## isolated neutral Al–Rb diatomic system, lowest-lying electronic state obtained
scalar-relativistic r2SCAN results
ε_HOMO(R = 0.2 Å): -4.77 eV
ε_HOMO(R = 0.25 Å): -4.49 eV
ε_HOMO(R = 0.3 Å): -4.76 eV
ε_HOMO(R = 0.35 Å): -4.38 eV
ε_HOMO(R = 0.4 Å): -3.47 eV
ε_HOMO(R = 0.45 Å): -2.87 eV